Simulation summary

wolframite-type MgMoO4 (space group P2/c) was studied in DFT-r2SCAN, where its crystallographic density D$_x$ equals 4.69 g cm⁻³, its energy relative to competing phases equals 6 meV per atom and its cohesive energy E$_c$ equals 5.60 eV/atom.

TlNbO$_4$ (space group P2/c) was studied in DFT-r2SCAN (remark: without LO-TO splitting), where its highest-frequency Γ mode without LO–TO splitting equals 775 cm-1.

KLaRu$_4$P$_4$ (space group P4/mmm) was studied in linear response in r2SCAN, where its electron-phonon coupling constant equals 0.33.

ScMoGeH (space group I4/mmm) was studied in DFT-PBEsol, where its atomic volume equals 13.2 Å³/atom.

Dy2Ti3O9 (space group Pnma) was studied in DFT-r2SCAN (remark: 4f levels left out), where its calculated band-gap energy equals 2.68 eV.

Within DFT-PBEsol, Cu3ZrSe4 (space group P-43m) is found to have a crystallographic density D$_x$ of 5.61 g cm⁻³ and a total DOS at the Fermi energy of 0.88 per eV per atom.

K2LiGaF6 (space group Fm-3m) was studied in DFT-r2SCAN, where its high-frequency dielectric constant ε$_∞$ equals 2.10, its frequency of the lowest-lying optical mode equals 104 cm-1, its frequency of the highest optical mode at the Γ point (LO–TO splitting included) equals 542 cm-1 and its dielectric factor 1/ε∞ − 1/ε0 in the Fröhlich coupling equals 0.338.

Sc$_2$PtAuSb$_2$ (space group P$\bar{4}$m2) was studied in DFT-r2SCAN, where its lowest principal value of ρ$_e$-ph at 300 K from the r2SCAN functional equals 121.83 uOhm cm, its r2SCAN electrical resistivity anisotropy ratio (max/min) equals 1.01, its ρ$_{ph}$(77 K) from Ziman's formula with r2SCAN equals 25.55 uOhm cm, its temperature coefficient of resistivity (TCR) due to electron-phonon scattering at 300 K, calculated with r2SCAN equals 0.35 % per K, its electron transport lifetime τ$_{tr}$ at 300 K (Drude model, r2SCAN) equals 4.2 fs and its plasma energy ħω_p (r2SCAN) equals 3.09 eV.